* L12 Pd3V, +1.5% [001] uniaxial strain: r²SCAN+SOC maximum absolute m_orb over all atomic sites 0.023 μ_B